Calculations on a Zn atom (neighbours O at 1.89, 1.92 and 2.09 Å; nearest metal Ga at 2.92 Å; 2.3 Å from the defect) at an O vacancy (charge +1; the missing O was bonded to 2 In and 2 Zn; nearest metals In at 1.9 Å, In at 2.3 Å, Zn at 2.3 Å, Zn at 2.4 Å and Zn at 3.4 Å) in a-InGaZnO (In:Ga:Zn = 1:3:2) with LAK on r2SCAN geometries (remark: a learned potential made the glass; this form is never the stable one in HSE06) yield a Ns↑ − Ns↓ in the atom's PAW sphere of 0.014 electrons, a p contribution to the atom's net spin in its projector augmented-wave (PAW) sphere of 0.015 electrons and a spin-up minus spin-down d occupation in the atom's PAW sphere of 0.009 electrons.
With LAK on r2SCAN geometries, we obtain for a Zn atom (neighbours O at 1.94, 1.97, 2.00 and 2.14 Å; H at 1.97 Å; nearest metal Zn at 2.86 Å; 1.97 Å from the defect) at interstitial H (charge 0; as H on metal; nearest metals Zn at 1.8 Å, Zn at 2.0 Å, In at 2.2 Å, Zn at 3.1 Å and Zn at 3.1 Å) in amorphous In-Zn oxide (In:Zn = 1:2) (remark: a learned potential made the glass; the structure isn't a minimum in HSE06; this form is never the stable one in HSE06) a Ns↑ − Ns↓ in the atom's PAW sphere of -0.007 electrons, a p contribution to the atom's net spin in its projector augmented-wave (PAW) sphere of -0.006 electrons and a spin-up minus spin-down d occupation in the atom's PAW sphere of 0.028 electrons.
With HSE06 on r2SCAN geometries, we obtain for an O atom (neighbours Zn at 1.96 Å (which has 5 O), Zn at 2.01 Å (4 O), In at 2.11 Å (5 O), Ga at 2.18 Å (5 O); 3.49 Å from the defect) at an O vacancy holding one H (charge 0; as H on metal; the missing O was bonded to 2 In, 1 Ga and 1 Zn; nearest metals Ga at 2.1 Å, In at 2.2 Å, Zn at 2.3 Å, In at 2.3 Å and Zn at 3.3 Å) in InGaZnO4 in the amorphous phase (remark: a learned potential made the glass; the structure isn't a minimum in HSE06; it may ionize in a larger cell; this form is never the stable one in HSE06) a Ns↑ − Ns↓ in the atom's PAW sphere of 0.009 electrons and a p contribution to the atom's net spin in its projector augmented-wave (PAW) sphere of 0.061 electrons.
Calculations on an O atom (neighbours Ga at 1.79 Å (which has 3 O), Zn at 1.89 Å (4 O), Zn at 1.91 Å (5 O); 2.78 Å from the defect) at an O vacancy (charge +1; the missing O was bonded to 2 Ga and 1 Zn; nearest metals Ga at 1.7 Å, Ga at 1.9 Å, Zn at 2.6 Å, Zn at 2.8 Å and Ga at 3.3 Å) in amorphous Ga-Zn oxide (Ga:Zn = 1:1) with HSE06 on r2SCAN geometries (remark: a learned potential made the glass; it may ionize in a larger cell; this form is never the stable one in HSE06) yield a Ns↑ − Ns↓ in the atom's PAW sphere of 0.005 electrons and a p contribution to the atom's net spin in its projector augmented-wave (PAW) sphere of 0.045 electrons.
Calculations on an In atom (neighbours O at 2.11, 2.12, 2.16, 2.22 and 2.29 Å; nearest metal In at 3.28 Å; 5.09 Å from the defect) at an O vacancy (charge +1; the missing O was bonded to 2 In and 1 Ga; nearest metals Ga at 1.9 Å, In at 2.7 Å, Ga at 3.0 Å, Ga at 3.2 Å and In at 3.2 Å) in indium gallium oxide (amorphous, 1 In per 2 Ga) with LAK on r2SCAN geometries (remark: a learned potential made the glass; it may ionize in a larger cell; this form is never the stable one in HSE06) yield a Ns↑ − Ns↓ in the atom's PAW sphere of 0.006 electrons, a p contribution to the atom's net spin in its projector augmented-wave (PAW) sphere of 0.000 electrons and a spin-up minus spin-down d occupation in the atom's PAW sphere of 0.000 electrons.
Calculations on a Zn atom (neighbours O at 1.93, 1.97 and 2.06 Å; nearest metal Ga at 2.97 Å; 1.91 Å from the defect) at an O vacancy (charge +1; the missing O was bonded to 1 Ga and 3 Zn; nearest metals Ga at 1.8 Å, Zn at 1.9 Å, Zn at 2.3 Å, Zn at 2.7 Å and Zn at 3.0 Å) in a-InGaZnO (In:Ga:Zn = 1:3:6) with r2SCAN (remark: a learned potential made the glass; this form is never the stable one in HSE06) yield a Ns↑ − Ns↓ in the atom's PAW sphere of 0.028 electrons, a p contribution to the atom's net spin in its projector augmented-wave (PAW) sphere of 0.036 electrons and a spin-up minus spin-down d occupation in the atom's PAW sphere of 0.013 electrons.
With LAK on r2SCAN geometries, we obtain for an H atom (neighbours In at 1.79 Å (which has 4 O), In at 2.29 Å (3 O); nearest O at 2.71 and 2.71 Å) at an O vacancy holding one H (charge 0; as H on metal; the missing O was bonded to 4 In; nearest metals In at 2.1 Å, In at 2.1 Å, In at 2.6 Å, In at 2.6 Å and In at 2.9 Å) in amorphous In-Ga-Zn oxide (In:Ga:Zn = 3:1:1) (remark: a learned potential made the glass; it may ionize in a larger cell; this form is never the stable one in HSE06) a Ns↑ − Ns↓ in the atom's PAW sphere of 0.006 electrons.
Calculations on an O atom (neighbours Ga at 2.02 Å (which has 5 O), In at 2.07 Å (4 O), In at 2.11 Å (5 O); 2.94 Å from the defect) at an O vacancy (charge +1; the missing O was bonded to 4 In; nearest metals In at 2.1 Å, In at 2.2 Å, In at 2.4 Å, In at 2.5 Å and Ga at 3.4 Å) in indium gallium oxide (amorphous, 2 In per 1 Ga) with LAK on r2SCAN geometries (remark: a learned potential made the glass; it may ionize in a larger cell; this form is never the stable one in HSE06) yield a Ns↑ − Ns↓ in the atom's PAW sphere of 0.007 electrons and a p contribution to the atom's net spin in its projector augmented-wave (PAW) sphere of 0.063 electrons.
With LAK on r2SCAN geometries, we obtain for an O atom (neighbours Ga at 1.82 Å (which has 3 O), Ga at 1.88 Å (4 O), Ga at 2.09 Å (6 O); 3.05 Å from the defect) at interstitial H (charge 0; as a hydroxyl; nearest metals Ga at 2.1 Å, Ga at 2.4 Å, Ga at 2.6 Å, Ga at 2.9 Å and Ga at 3.4 Å) in amorphous Ga2O3 (remark: a learned potential made the glass; this form is never the stable one in HSE06) a Ns↑ − Ns↓ in the atom's PAW sphere of 0.008 electrons and a p contribution to the atom's net spin in its projector augmented-wave (PAW) sphere of 0.080 electrons.
With r2SCAN, we obtain for a Zn atom (neighbours O at 1.97, 1.97, 2.03 and 2.09 Å; H at 1.82 Å; nearest metal In at 2.90 Å; 1.82 Å from the defect) at interstitial H (charge 0; as H on metal; nearest metals Zn at 1.8 Å, Zn at 1.8 Å, Zn at 2.9 Å, Zn at 3.1 Å and In at 3.6 Å) in indium zinc oxide (amorphous, 1 In per 1 Zn) (remark: a learned potential made the glass; this form is never the stable one in HSE06) a Ns↑ − Ns↓ in the atom's PAW sphere of -0.010 electrons, a p contribution to the atom's net spin in its projector augmented-wave (PAW) sphere of -0.005 electrons and a spin-up minus spin-down d occupation in the atom's PAW sphere of 0.060 electrons.
Calculations on an In atom (neighbours O at 2.05, 2.08, 2.12, 2.25 and 2.47 Å; nearest metal Zn at 2.94 Å; 6.4 Å from the defect) at an O vacancy holding one H (charge 0; as H on metal; the missing O was bonded to 3 In and 1 Zn; nearest metals Zn at 1.9 Å, In at 2.5 Å, Zn at 2.6 Å, In at 2.6 Å and In at 2.8 Å) in a-InGaZnO (In:Ga:Zn = 5:1:6) with r2SCAN (remark: a learned potential made the glass; the structure isn't a minimum in HSE06; it may ionize in a larger cell; this form is never the stable one in HSE06) yield a Ns↑ − Ns↓ in the atom's PAW sphere of 0.004 electrons, a p contribution to the atom's net spin in its projector augmented-wave (PAW) sphere of 0.000 electrons and a spin-up minus spin-down d occupation in the atom's PAW sphere of 0.000 electrons.
With LAK on r2SCAN geometries, we obtain for a Zn atom (neighbours O at 1.93, 1.98, 2.01 and 2.08 Å; H at 1.70 Å; nearest metal In at 2.92 Å; 1.7 Å from the defect) at interstitial H (charge 0; as H on metal; nearest metals Zn at 1.7 Å, In at 2.5 Å, In at 2.7 Å, Zn at 2.9 Å and In at 3.1 Å) in a-InGaZnO (In:Ga:Zn = 4:1:1) (remark: a learned potential made the glass; the structure isn't a minimum in HSE06; this form is never the stable one in HSE06) a Ns↑ − Ns↓ in the atom's PAW sphere of -0.013 electrons, a p contribution to the atom's net spin in its projector augmented-wave (PAW) sphere of -0.004 electrons and a spin-up minus spin-down d occupation in the atom's PAW sphere of 0.078 electrons.
With r2SCAN, we obtain for a Zn atom (neighbours O at 1.94, 1.96 and 1.99 Å; H at 1.75 Å; nearest metal Zn at 2.77 Å; 1.75 Å from the defect) at interstitial H (charge 0; as H on metal; nearest metals Zn at 1.7 Å, Zn at 1.7 Å, Zn at 2.4 Å, Ga at 3.0 Å and Ga at 3.3 Å) in amorphous Ga-Zn oxide (Ga:Zn = 1:5) (remark: a learned potential made the glass; this form is never the stable one in HSE06) a Ns↑ − Ns↓ in the atom's PAW sphere of -0.002 electrons, a p contribution to the atom's net spin in its projector augmented-wave (PAW) sphere of 0.017 electrons and a spin-up minus spin-down d occupation in the atom's PAW sphere of 0.041 electrons.
With LAK on r2SCAN geometries, we obtain for a Ga atom (neighbours O at 1.82, 1.83, 1.87 and 1.90 Å; nearest metal Zn at 3.03 Å; 4.18 Å from the defect) at interstitial H (charge 0; as H on metal; nearest metals Zn at 1.7 Å, Ga at 1.9 Å, Ga at 2.7 Å, Zn at 2.9 Å and Ga at 2.9 Å) in gallium zinc oxide (amorphous, 1 Ga per 2 Zn) (remark: a learned potential made the glass; the structure isn't a minimum in HSE06; this form is never the stable one in HSE06) a Ns↑ − Ns↓ in the atom's PAW sphere of 0.001 electrons, a p contribution to the atom's net spin in its projector augmented-wave (PAW) sphere of 0.004 electrons and a spin-up minus spin-down d occupation in the atom's PAW sphere of 0.002 electrons.
Calculations on an In atom (neighbours O at 2.06, 2.10, 2.10, 2.12 and 2.27 Å; nearest metal Zn at 2.99 Å; 5.24 Å from the defect) at an O vacancy (charge +1; the missing O was bonded to 2 Ga and 1 Zn; nearest metals Ga at 1.8 Å, Zn at 2.1 Å, Ga at 2.2 Å, Zn at 2.8 Å and Ga at 3.2 Å) in a-InGaZnO (In:Ga:Zn = 2:3:1) with r2SCAN (remark: a learned potential made the glass; it may ionize in a larger cell; this form is never the stable one in HSE06) yield a Ns↑ − Ns↓ in the atom's PAW sphere of 0.005 electrons, a p contribution to the atom's net spin in its projector augmented-wave (PAW) sphere of 0.003 electrons and a spin-up minus spin-down d occupation in the atom's PAW sphere of 0.001 electrons.
Calculations on an O atom (neighbours Ga at 1.86 Å (which has 3 O), Ga at 1.86 Å (5 O), Ga at 2.00 Å (6 O); 2.69 Å from the defect) at an O vacancy (charge +1; the missing O was bonded to 3 Ga; nearest metals Ga at 1.7 Å, Ga at 1.9 Å, Ga at 2.1 Å, Ga at 2.8 Å and Zn at 3.1 Å) in amorphous Ga-Zn oxide (Ga:Zn = 5:1) with HSE06 on r2SCAN geometries (remark: a learned potential made the glass; this form is never the stable one in HSE06) yield a Ns↑ − Ns↓ in the atom's PAW sphere of 0.006 electrons and a p contribution to the atom's net spin in its projector augmented-wave (PAW) sphere of 0.032 electrons.
Calculations on an O atom (neighbours Zn at 1.95 Å (which has 4 O), Zn at 1.98 Å (5 O), Zn at 2.03 Å (5 O), Zn at 2.12 Å (4 O); 2.5 Å from the defect) at interstitial H (charge 0; as H on metal; nearest metals Zn at 1.7 Å, Zn at 2.0 Å, Zn at 3.0 Å, Zn at 3.2 Å and In at 3.3 Å) in amorphous In-Ga-Zn oxide (In:Ga:Zn = 1:1:4) with r2SCAN (remark: a learned potential made the glass; the structure isn't a minimum in HSE06; this form is never the stable one in HSE06) yield a Ns↑ − Ns↓ in the atom's PAW sphere of 0.005 electrons and a p contribution to the atom's net spin in its projector augmented-wave (PAW) sphere of 0.144 electrons.
With HSE06 on r2SCAN geometries, we obtain for a Ga atom (neighbours O at 1.82, 1.84 and 1.86 Å; nearest metal Ga at 2.91 Å; 1.68 Å from the defect) with the most spin in its sphere at an O vacancy (charge +1; the missing O was bonded to 2 Ga and 1 Zn; nearest metals Ga at 1.7 Å, Ga at 1.8 Å, Zn at 2.2 Å, Zn at 3.0 Å and Ga at 3.0 Å) in gallium zinc oxide (amorphous, 2 Ga per 1 Zn) (remark: a learned potential made the glass; this form is never the stable one in HSE06) a Ns↑ − Ns↓ in the atom's PAW sphere of 0.078 electrons, a p contribution to the atom's net spin in its projector augmented-wave (PAW) sphere of 0.100 electrons and a spin-up minus spin-down d occupation in the atom's PAW sphere of 0.010 electrons.
Calculations on an O atom (neighbours In at 2.05 Å (which has 5 O), In at 2.10 Å (5 O), In at 2.12 Å (4 O); 2.32 Å from the defect) at an O vacancy (charge +1; the missing O was bonded to 3 In; nearest metals In at 1.8 Å, In at 2.1 Å, In at 2.3 Å, In at 3.1 Å and Ga at 3.3 Å) in a-InGaZnO (In:Ga:Zn = 2:1:1) with r2SCAN (remark: a learned potential made the glass; it may ionize in a larger cell; this form is never the stable one in HSE06) yield a Ns↑ − Ns↓ in the atom's PAW sphere of 0.010 electrons and a p contribution to the atom's net spin in its projector augmented-wave (PAW) sphere of 0.032 electrons.
Calculations on an In atom (neighbours O at 2.06, 2.12, 2.16, 2.17, 2.27 and 2.36 Å; nearest metal Ga at 3.06 Å; 4.3 Å from the defect) at an O vacancy holding one H (charge 0; as H on metal; the missing O was bonded to 1 In and 2 Ga; nearest metals Ga at 1.8 Å, In at 2.1 Å, Ga at 2.7 Å, Ga at 3.5 Å and Ga at 3.6 Å) in indium gallium oxide (amorphous, 1 In per 5 Ga) with HSE06 on r2SCAN geometries (remark: a learned potential made the glass; it may ionize in a larger cell; this form is never the stable one in HSE06) yield a Ns↑ − Ns↓ in the atom's PAW sphere of 0.005 electrons, a p contribution to the atom's net spin in its projector augmented-wave (PAW) sphere of 0.001 electrons and a spin-up minus spin-down d occupation in the atom's PAW sphere of 0.000 electrons.
Calculations on a Zn atom (neighbours O at 1.94, 1.97, 1.98 and 2.00 Å; nearest metal Zn at 2.94 Å; 2.9 Å from the defect) at interstitial H (charge 0; as H on metal; nearest metals Zn at 2.0 Å, Zn at 2.1 Å, Ga at 2.8 Å, Zn at 2.9 Å and Ga at 3.0 Å) in amorphous In-Ga-Zn oxide (In:Ga:Zn = 2:2:1) with HSE06 on r2SCAN geometries (remark: a learned potential made the glass; this form is never the stable one in HSE06) yield a Ns↑ − Ns↓ in the atom's PAW sphere of -0.001 electrons, a p contribution to the atom's net spin in its projector augmented-wave (PAW) sphere of -0.001 electrons and a spin-up minus spin-down d occupation in the atom's PAW sphere of 0.000 electrons.
Calculations on a Zn atom (neighbours O at 1.89, 2.00, 2.01 and 2.02 Å; nearest metal Zn at 2.82 Å; 2.85 Å from the defect) at interstitial H (charge 0; as H on metal; nearest metals Zn at 1.7 Å, Zn at 1.7 Å, Zn at 2.5 Å, Zn at 2.9 Å and Zn at 3.0 Å) in indium zinc oxide (amorphous, 1 In per 5 Zn) with LAK on r2SCAN geometries (remark: a learned potential made the glass; the structure isn't a minimum in HSE06; this form is never the stable one in HSE06) yield a Ns↑ − Ns↓ in the atom's PAW sphere of -0.002 electrons, a p contribution to the atom's net spin in its projector augmented-wave (PAW) sphere of -0.002 electrons and a spin-up minus spin-down d occupation in the atom's PAW sphere of 0.003 electrons.
With LAK on r2SCAN geometries, we obtain for an O atom (neighbours Ga at 1.88 Å (which has 4 O), Zn at 1.95 Å (3 O), Zn at 2.23 Å (4 O), In at 2.23 Å (6 O); 2.42 Å from the defect) at an O vacancy (charge +1; the missing O was bonded to 2 In and 2 Zn; nearest metals Zn at 1.8 Å, Zn at 1.9 Å, In at 2.2 Å, In at 2.6 Å and Ga at 3.3 Å) in amorphous In-Ga-Zn oxide (In:Ga:Zn = 2:1:2) (remark: a learned potential made the glass; it may ionize in a larger cell; this form is never the stable one in HSE06) a Ns↑ − Ns↓ in the atom's PAW sphere of 0.006 electrons and a p contribution to the atom's net spin in its projector augmented-wave (PAW) sphere of 0.044 electrons.
Calculations on an O atom (neighbours In at 2.08 Å (which has 3 O), In at 2.16 Å (5 O), In at 2.18 Å (5 O), In at 2.60 Å (6 O); 2.26 Å from the defect) at an O vacancy (charge +1; the missing O was bonded to 3 In; nearest metals In at 1.7 Å, In at 2.1 Å, In at 2.7 Å, In at 3.0 Å and In at 3.5 Å) in a-InGaZnO (In:Ga:Zn = 10:1:1) with HSE06 on r2SCAN geometries (remark: a learned potential made the glass; the structure isn't a minimum in HSE06; this form is never the stable one in HSE06) yield a Ns↑ − Ns↓ in the atom's PAW sphere of 0.005 electrons and a p contribution to the atom's net spin in its projector augmented-wave (PAW) sphere of 0.080 electrons.